CH3C(C)CHC(CH)CH3 on Ru(0001) by rev-vdW-DF2 => sum of net atomic Bader charges over the adsorbate -0.89 e, ΔΦ_ads at an area of 1.02 nm² per adsorbate -0.96 eV, highest harmonic wavenumber of the adsorbate 3022 cm-1